DFT results

At the LDA level, tetragonal zircon BiVO4 [I41/amd] shows a hole effective mass (harmonic mean over directions) of 0.800 m₀.